[r²SCAN on HSE06 geometries] monoclinic HfO2 in P21/c, Y on Hf's site next to Zr on Hf's site, charge +1, spin 1, about C1 symmetry, nucleus: O with 2 Hf at 2.10 to 2.12 Å, 1 Y at 2.25 Å and 1 O at 2.27 Å, 2.65 Å from the atom with the most spin (remark: in a test radical the isotropic part was over 25% off the all-electron value): isotropic ¹⁷O hyperfine coupling a = -40.7 MHz, axial ¹⁷O hyperfine coupling b (A∥ = a + 2b) = -35.9 MHz
[DD-PBE0 on HSE06 geometries] corundum (aluminum oxide), (C_Al + Ca_Al) complex, charge +1, spin 1/2, about C1 symmetry, nucleus: O with 3 Al at 1.78 to 1.94 Å, 2.2 Å from the atom with the most spin (remark: a lower, rearranged state exists): isotropic ¹⁷O hyperfine coupling a = -69.8 MHz, axial ¹⁷O hyperfine coupling b (A∥ = a + 2b) = -38.4 MHz, quadrupole coupling eQVzz/h of ¹⁷O = 5.76 MHz, net spin on the atom (in its Voronoi cell) = 0.226 electrons